Within DFT-HSE06, a (110) slab of ordered CoGa0.5Al0.5 (≈8 Å thick, Al → Hf substitution at the outermost Al sites) is found to have a theoretical Eg of 0.00 eV.